Q: What does r2SCAN shifted to the HSE06 gap give for AlAmTaO5 [C2/c]?
A: The refractive index at 589 nm (at 22° from c) is 1.97, the refractive index at 589 nm (along b) is 2.17 and the refractive index at 589 nm (at 47° from a) is 2.95.

Task: estimate the r2SCAN+rVV10 shifted to the HSE06 gap result for TlAsBr3 [C2/m].
Answer: refractive index at 589 nm (at 6° from a) 2.13, refractive index at 589 nm (nearly perpendicular to the ab plane) 2.26 and refractive index at 589 nm (along b) 2.49